Formula; Space group; System; Functional; Surface energy σ [J/m^2]
Nb1 Si6 Ta2; C222; (001) surface, 6.6 Å thick layer; DFT (PBEsol); 2.62
Bi1 Cl2 Cu1 S1; Cmcm; (100) surface, 6.0 Å thick layer; DFT (PBE); 0.25